DFT results

Q: What does TASK give for an O vacancy near the interface of amorphous Al2O3 on SnO(001) (4.9 Å into the amorphous Al2O3 from interface 2, at a site bonded to 3 Al) (remark: one site in one model; one charge is only metastable; the same calculation in HSE06 missed its lab check)?
A: The defect transition level (+1/0) above E_V of SnO is -0.44 eV.